First-principles data

According to r2SCAN, DyPt2In (P63/mmc) has a mean net atomic charge of Dy from Bader analysis of 1.72 e, a mean net atomic charge of Pt from Bader analysis of -1.18 e and a mean net atomic charge of In from Bader analysis of 0.64 e.